DFT results

Compound; Symmetry; Case; Method; Result
NiAu4Zn3; P4/mmm; (110)-oriented surface, 6.6 Å thick film; HSE06; theoretical band gap 0.00 eV
In3GaPAs3; Cm; (010) surface, 10.5 Å film; r2SCAN; surface energy 0.60 J/m2